## Rh-Pt-In compound Rh2PtIn (I4/mmm, #139)
r2SCAN results
ΔEf: -0.3 eV atom⁻¹